First-principles data

Formula	Space group	System	Functional	Mean distance to the nearest neighbour [Å]	Shortest distance from N to its first shell of neighbours [Å]	Longest distance from N to its first shell of neighbours [Å]
NaNbN2	R-3m	+2% axial strain along [1-100] at fixed cross-section	r2SCAN meta-GGA	2.210	2.112	2.134